- tetragonal Mg$_{6}$Pt$_{3}$Sn(0 0 1) (space group P4/mmm): r2SCAN work function 4.50 eV
- hexagonal CsSnBi (space group P6$_{3}$mc): r2SCAN energy of formation -0.37 eV per atom
- MoF3 (space group R32): r²SCAN+U energy of formation -2.69 eV per atom
- tetragonal Mg$_{4}$Ag$_{3}$ (space group I4/mmm): r2SCAN bulk modulus 63 GPa
- tetragonal NiPtS$_{2}$ (space group P4$_{2}$/m): r2SCAN free path beyond which half of the heat is carried at 300 K by the Boltzmann equation in r2SCAN 171.5 nm, share of the heat-carrying phonons' scattering that is by four-phonon collisions at 300 K by the Boltzmann equation in r2SCAN 6.6 %
- orthorhombic Ba$_{2}$TiO$_{4}$ (space group Fmm2): TASK computed excess of the least direct gap over the band gap in TASK 0.22 eV
- MnAl$_{2}$O$_{4}$ spinel (space group Fd-3m), temperature: 300: Boltzmann equation in r²SCAN+U (remark: without scattering by spins) mean lattice thermal conductivity at 300 K by the Boltzmann equation in r2SCAN+U 18.82 W/(m K), lattice thermal conductivity in r2SCAN+U at 300 K in the worst direction 18.8 W/(m K), ratio of the best direction's lattice thermal conductivity to the worst's at 300 K by the Boltzmann equation in r2SCAN+U 1.00
- BaSr2As (space group R-3m): r²SCAN+rVV10 largest atomic moment 0.10 μB, magnetisation 0.06 T, size of the spin polarisation at Fermi level 68 %
- orthorhombic Li$_{3}$Mg$_{2}$ZnAs$_{3}$ (space group Imm2): r2SCAN density 3.54 g/cm³, energy above competing phases 11 meV/atom, cohesive energy 2.82 eV/atom
- tetragonal Ta$_{2}$NbVIr$_{4}$Ge$_{4}$(1 0 3) (space group I-42m): r2SCAN surface energy 2.55 J/m²
- KLaAl4Si4 (space group P-3m1): r2SCAN net moment 0.00 μB per atom
- monoclinic Be$_{2}$PN$_{3}$ (space group Cc), temperature: 300: r2SCAN lattice thermal conductivity in its best direction at 300 K by the Boltzmann equation in r2SCAN 160.73 W/(m K), mean lattice thermal conductivity with one isotope of each element at 300 K by the Boltzmann equation in r2SCAN 137.21 W/(m K), share of the heat-carrying phonons' scattering that is by four-phonon collisions at 300 K by the Boltzmann equation in r2SCAN 2.4 %, free path beyond which half of the heat is carried at 300 K by the Boltzmann equation in r2SCAN 168.6 nm, lattice thermal conductivity along a at 300 K by the Boltzmann equation in r2SCAN 136.57 W/(m K), lattice thermal conductivity along b at 300 K by the Boltzmann equation in r2SCAN 119.97 W/(m K)